{"compound": "VAs", "space_group": "I41md", "method": "DFT (r2SCAN)", "reflectivity at 589 nm [%]": 48.28, "refractive index at a wavelength of 589 nm": 3.569, "refractive index at a wavelength of 193 nm": 1.658, "k (193 nm)": 2.941}
{"compound": "LaPb", "space_group": "Pm-3m", "method": "hybrid DFT (HSE06)", "calculated band gap [eV]": 0.00}
{"compound": "titanite-type CaSi2O5", "method": "mBJ", "calculated minimum direct band gap [eV]": 7.104}
{"compound": "K2MgCl2I2", "space_group": "I4/mmm", "system": "at 1.5 GPa", "method": "DFT (r2SCAN)", "cell volume per atom [A^3/atom]": 30.0}